{"formula": "TiTa4", "sg": "R-3m", "xc": "HSE06", "remark": "without LO-TO splitting", "top zone-centre optical mode [cm⁻¹]": 178}